Mg8Pt2Ni (space group C2/m), (110) surface, 12.8 Å film | SOGGA | density of states within about 0.2 eV of the Fermi level 0.397 states/eV per atom
(101)-oriented Mg2Au3Bi surface (space group P4/mmm, no. 123), d_slab = 15.8 Å | OFR2 | density of states within about 0.2 eV of the Fermi level 0.391 states/eV per atom
HfZrV2Se8 (space group C2/m, no. 12), nanosheet, layer count 2 | r2SCAN meta-GGA | density of states within about 0.2 eV of the Fermi level 0.285 states/eV per atom | spin polarisation near the Fermi level 63.21 % | largest spin moment on one atom 1.439 μB
LaRh2Si2 (space group I4/mmm, no. 139) | HSE06 hybrid DFT | density of states within about 0.2 eV of the Fermi level 0.326 states/eV per atom
Sc2Si3 (space group Fdd2, no. 43) | r2SCAN meta-GGA | density of states within about 0.2 eV of the Fermi level 0.353 states/eV per atom
Rh2InP (space group Pmmn, no. 59) | HISS | density of states within about 0.2 eV of the Fermi level 0.223 states/eV per atom
Si3C2Ge (space group Pmn21), (100) surface, 4.7 Å film | DFT (PBEsol) | density of states within about 0.2 eV of the Fermi level 0.336 states/eV per atom
HfPdAs (space group P-62m), (10-10) surface, 11.5 Å film | DFT (PBEsol) | density of states within about 0.2 eV of the Fermi level 0.617 states/eV per atom